Computed values

We ran r2SCAN with spin-orbit coupling on BiSeI (P3m1) and found that its spin splitting at the top of the valence band with the r2SCAN meta-GGA is 156 meV, its r2SCAN-calculated Rashba SOC parameter α of the VB edge is 1.31 eV Å, its proportion of spin along one axis at the top of the valence band (r2SCAN meta-GGA) is 50 %, its overall weight of one spin axis in the VB-edge spin texture with the r2SCAN meta-GGA is 50 % and its r2SCAN spin splitting at the conduction band minimum is 484 meV. When trigonal Y₂CBr₂ (No. 164) is calculated with r2SCAN+rVV10, the ρ is 4.90 g/cm3, the formation energy with respect to competing phases is -31 meV per atom and the atomization energy per atom is 5.43 eV per atom.